When the gas-phase reaction ZrCl2(OiPr)2 → ZrCl(OiPr)2 + Cl is calculated with ωB97M-V//PBE0-D3(BJ) (remark: not checked against measurements), the bond-breaking enthalpy at 298 K is 499.1 kJ mol⁻¹, the Gibbs energy change on reaction at 298 K and 1 bar is 458 kJ mol⁻¹, the Gibbs energy change on reaction at 500 K and 1 bar is 429 kJ mol⁻¹ and the Gibbs energy change on reaction at 700 K and 1 bar is 400 kJ mol⁻¹.
When the reaction O-H* + SiMe3(NMe2) → O-SiMe3* + HNMe2 (SiMe3(NMe2) = (dimethylamino)trimethylsilane) on amorphous TiO2 surface bearing 4.1 OH groups per nm² (surface cell area 1.46 nm²) is calculated with r2SCAN+rVV10 (remark: one patch of a glass that a learned potential made), the dTS(H–N) of the bond formed in the reaction is 1.02 angstrom, the dTS(Si–O) of the bond formed in the reaction is 2.14 angstrom, the dTS(O–H) of the bond cleaved in the reaction is 1.97 angstrom, the dTS(Si–N) of the bond cleaved in the reaction is 1.94 angstrom, the lower bound on the magnitude of the imaginary vibrational frequency at the transition state is 69 1/cm and the ZPE correction to the transition-state energy, relative to the separated reactants is 0.17 eV.
We ran PBEsol + Boltzmann transport with a constant mean free path on C1 Ti2 Tl1 [P63/mmc, No. 194] (relaxed using the r2SCAN functional) (remark: the same calculation in r2SCAN missed its lab check; so anisotropic that a polycrystal's value can lie far from the mean) and found that its Hall carrier density at 295 K from the absolute value of the average Hall coefficient is 1.76 ×10²² cm⁻³ and its Hall mobility at 295 K divided by the mean free path in nm is 1.73 cm2/V·s.
We ran B2GP-PLYP-D3(BJ)//ωB97X-D3(BJ) on gaseous RuF2Cl2 (name: dichlorodifluororuthenium) (remark: a ground state's spin is unsure) and found that its change in electronic energy from triplet to quintet is -0.07 eV and its ΔE_elec(singlet − triplet) is 0.05 eV.